At the r2SCAN+rVV10 level, C6H10N8O8Zn3 (P21/c) shows a number of electrons in occupied 2p states per N atom of 3.4, a VBM-referenced center of mass of the occupied N 2p partial DOS of -4.25 eV, a number of electrons in occupied 1s states per H atom of 0.5 and a VBM-referenced center of mass of the occupied H 1s partial DOS of -5.79 eV.

According to r²SCAN, WCrMn₂Fe₂Al₂ (P4̄m2) has a mean atomic volume of 13.6 Å3/atom.